Simulation summary

A Na dopant on a Li site in Li2TlBiCl6 in R-3 (substitution level 1/6) was studied in hybrid DFT (HSE06), where its substitution energy equals 0.0 eV. I substituting for Se (site 1 of 2) in Hg2Zn2SeTe3 in Pm (1 in 4) was studied in r²SCAN+D3(BJ), where its substitution energy equals 0.6 eV. Ta at a substitutional site in α-Co in P63/mmc (substitution level 1/36) was studied in BEEF-vdW (remark: doubtful: it includes the strain energy of another functional's geometry), where its substitution energy equals 0.1 eV. A Pt dopant on a Pd site in MnCo4Pd in P2/m (substitution level 1/6) was studied in DFT (PBEsol), where its substitution energy equals -0.5 eV. Within hybrid DFT (HSE06), a Mg dopant on an Ag site in NaAgO in Cmme (substitution level 1/8) (remark: doubtful: it includes the strain energy of another functional's geometry) is found to have a substitution energy of -1.2 eV. Within PET-OMAD-S (machine-learned potential), a Ta dopant on a Mo site (next to 6 S) in Mo3ReS6Se2 in Imm2 (substitution level 1/6) (remark: doubtful: it includes the strain energy of another functional's geometry) is found to have a substitution energy of -1.8 eV. Within vdW-DF2, a Te dopant on a Ti site in 1T-TiSe2 (substitution level 1/9) (remark: doubtful: it includes the strain energy of another functional's geometry) is found to have a substitution energy of 4.4 eV. A Br dopant on an O site (site 2 of 2) in La3BiO6 in R-3 (substitution level 1/24) was studied in DFT (PBEsol), where its substitution energy equals 2.7 eV. Within DFT (r2SCAN), a Sc dopant on a Zr site in Zr2Pd9Ge in P4/mmm (substitution level 1/4) is found to have a substitution energy of -0.4 eV. An In dopant on a Sn site (site 2 of 2) in ordered Sn0.8Ge0.2Se2 in P-3m1 (substitution level 1/12) was studied in HSE06+D3(BJ), where its substitution energy equals 0.7 eV. Within DFT (PBEsol), a Pd dopant on a Ta site in Ta2GaC MAX phase (substitution level 1/16) is found to have a substitution energy of 2.2 eV. Within BEEF-vdW, Fe substituting for Al (site 3 of 8) in Ti2TaMoAl8 in Pmm2 (1 in 16) (remark: doubtful: it includes the strain energy of another functional's geometry) is found to have a substitution energy of 0.1 eV. A Cu dopant on a Zn site (site 6 of 8) in ordered ZnS0.375Te0.625 in Pm (substitution level 1/16) was studied in DFT (PBEsol), where its substitution energy equals 0.9 eV. Within DFT-LDA, a Sn dopant on an In site in TiVInC in P-3m1 (substitution level 1/8) (remark: doubtful: it includes the strain energy of another functional's geometry) is found to have a substitution energy of 0.0 eV. A B dopant on a N site in Sc4NS in C2/m (substitution level 1/6) was studied in DFT-LDA (remark: doubtful: it includes the strain energy of another functional's geometry), where its substitution energy equals 4.0 eV. La substituting for Ba (6-fold site) in Ba4HfO6 in R-3c (1 in 16) was studied in DFT (PBEsol) (remark: doubtful), where its substitution energy equals -0.4 eV. Br at a substitutional site in black P (substitution level 1/24) was studied in HSE06+D3(BJ) (remark: doubtful: it includes the strain energy of another functional's geometry), where its substitution energy equals 2.5 eV. Within DFT (PBEsol), a P dopant on an O site (site 2 of 3) in NaLi2AsO4 in Pmn21 (substitution level 1/16) is found to have a substitution energy of 5.5 eV. Within optB86b-vdW, a S dopant on a Se site (8-fold site) in Pd3Se2 in Cmcm (substitution level 1/12) (remark: doubtful: it includes the strain energy of another functional's geometry) is found to have a substitution energy of 0.1 eV. Within SCAN+rVV10, Ca substituting for Sr (next to 6 Au and 12 Pd) in Sr2Pd5Au5 in Pmmm (1 in 4) (remark: doubtful: it includes the strain energy of another functional's geometry) is found to have a substitution energy of 0.2 eV. An Y dopant on a Sc site (site 2 of 5) in Sc2Te3 in P-1 (substitution level 1/16) was studied in hybrid DFT (HSE06) (remark: doubtful: it includes the strain energy of another functional's geometry), where its substitution energy equals -0.4 eV. Within DFT (r2SCAN), W substituting for Ca in CaMgY2 in P4mm (1 in 8) is found to have a substitution energy of 3.0 eV. A Na dopant on a Co site in L12 TaCo3 (substitution level 1/24) was studied in MS-B86bl (remark: doubtful: it includes the strain energy of another functional's geometry), where its substitution energy equals 4.5 eV. A Zr dopant on a Hf site (site 3 of 3) in Hf3NbMo2N6 in R3 (substitution level 1/12) was studied in SCAN+rVV10 (remark: doubtful: it includes the strain energy of another functional's geometry), where its substitution energy equals 0.1 eV. An In dopant on a Zn site (site 1 of 3) in HgZn2O3 in Fdd2 (substitution level 1/8) was studied in DFT (r2SCAN), where its substitution energy equals -0.3 eV. A Cd dopant on a Zn site (site 1 of 5) in HgZn5S4Se2 in P1 (substitution level 1/10) was studied in hybrid DFT (HSE06) (remark: doubtful: it includes the strain energy of another functional's geometry), where its substitution energy equals 0.4 eV. Zn substituting for Cu in YScCu2O4 in P-3m1 (1 in 8) was studied in DFT (PBEsol), where its substitution energy equals 0.8 eV. Within DFT (r2SCAN), a Ru dopant on a Cd site in CdCN2 in R-3m (substitution level 1/8) is found to have a substitution energy of 1.9 eV. A Fe dopant on a vanadium site (4-fold site) in V3C2 in Cmcm (substitution level 1/18) was studied in hybrid DFT (HSE06), where its substitution energy equals 3.2 eV. Fe substituting for Al in Ca4Al6O13 in I-43m (1 in 12) was studied in DFT-LDA (remark: doubtful: it includes the strain energy of another functional's geometry), where its substitution energy equals 5.4 eV. A Cl dopant on a S site (site 2 of 2) in ordered CdS0.75Se0.25 in C2/m (substitution level 1/12) was studied in DFT (r2SCAN), where its substitution energy equals -0.6 eV. A Pb dopant on a Bi site (5-fold site) in BiAt in C2/m (substitution level 1/12) was studied in MS0 (remark: doubtful: it includes the strain energy of another functional's geometry), where its substitution energy equals -0.1 eV.